We ran DFT (r2SCAN) on a neutral Pd vacancy (next to 4 Nb and 8 Pd) in NbPd₆Cu (P4/mmm) (32 atoms/cell) and found that its density of states within about 0.4 eV of the Fermi level is 0.671 states/eV per atom.